DFT results

Yb₂InPb₂ (Cmmm)
functional: a learned potential, Reuss's bound at 300 K, on a structure that the potential relaxed and DFT didn't
bulk modulus in the Reuss approximation at 300 K computed with a machine-learned force field: 36.7 GPa

Cs₂NaSbF₆ (Fm3̄m)
functional: r²SCAN+rVV10
ρ: 4.78 g/cm³
formation energy ΔEcp relative to the most competing phases: 60 meV atom⁻¹
cohesive energy: 3.93 eV per atom

BaBi₃ (Pm3̄m)
functional: r²SCAN
root-mean-square Fermi speed ⟨v_F²⟩^(1/2): 10.01 10⁵ m/s
plasma frequency anisotropy ωp,mid/ωp,min: 1.0

Nb3SbTe3 (P63/m)
functional: r²SCAN+rVV10
ρ: 7.25 g/cm³
cohesive energy: 4.88 eV per atom
DOS at EF: 0.322 per eV per atom

CdIn₂Te₃ (P3m1)
functional: r²SCAN+rVV10
total magnetic moment per atom: 0.0 Bohr magnetons per atom

Li3NbO4 (I-42m)
functional: r²SCAN
ρ: 3.26 g/cm³
formation energy ΔEcp relative to the most competing phases: 47 meV atom⁻¹
cohesive energy: 5.40 eV per atom

LuCBr (C2/m)
functional: r²SCAN+rVV10
computed band gap: 0.0 eV

LaPS₄ (Pnnm)
functional: DD-r²SCANH with spin-orbit coupling
offset of the lowest direct gap above the band gap computed with DD-r²SCANH: 0.01 eV

K₂AgAsCl₆ (Fm3̄m)
functional: HSE06
total magnetic moment per atom: 0.0 Bohr magnetons per atom

MnFe2Pd (Fm-3m)
functional: r²SCAN
transport spin polarization: 55 %
lowest Drude plasma frequency in any crystal direction: 5.82 eV
largest principal plasma frequency: 5.82 eV
bulk resistivity times mean free path, ρ0λ: 8.9 10⁻¹⁶ Ω m²
resistivity × electron MFP, best axis: 8.9 10⁻¹⁶ Ω m²
resistivity times electron mean free path along the axis where the product is largest: 8.9 10⁻¹⁶ Ω m²

orthorhombic SrUO₄
functional: r²SCAN
total magnetic moment per atom: 0.0 Bohr magnetons per atom

Cs₂AgScCl₆ (Fm3̄m)
functional: r²SCAN+rVV10
total magnetic moment per atom: 0.0 Bohr magnetons per atom

AgHg₂Au₃S₄ (P1̄)
functional: r²SCAN+rVV10
formation energy per atom: -0.1 eV per atom

K₂SrO₂ (Ibam)
functional: r²SCAN
effective mass of electrons: 0.47 m₀

SrAs₂O₆ (P3̄1m)
functional: HSE06
total magnetic moment per atom: 0.0 Bohr magnetons per atom

Co₂MnIn (Fm3̄m)
functional: r²SCAN
remark: the magnetic order is undecided
largest local moment: 3.64 Bohr magnetons
magnetic polarization J: 0.00 T
abs(P(EF)): 0.0 %
energy by which FM order is favored over the best competing order: -2 meV per magnetic atom